| Compound | Space group | Case | Theory | DOS near EF (about ±0.2 eV) [states/eV per atom] |
|---|---|---|---|---|
| Lu6AuCd | Pm-3 | external pressure of 6 GPa | RPBE | 1.061 |